We ran rev-vdW-DF2 on solid Mg(C2H12B2N)2(thf) (C2H12B2N has SMILES [BH3-][N+]([BH3-])(C)C) (molecular crystal, space group Cc, 2 formula units per primitive cell) and found that its mean Mg-O bond length is 2.039 Å, its mean Mg-B bond length is 2.516 Å, its shortest intermolecular B-H contact is 2.81 Å, its shortest intermolecular H-H contact is 2.23 Å and its shortest intermolecular C-H contact is 2.94 Å.